Crystal & Symmetry & Functional & Formation energy from the elements [eV atom⁻¹] \\
\hline
ZnSnPAs & I2$_{1}$2$_{1}$2$_{1}$, #24 & GGA-PBEsol & -0.17 \\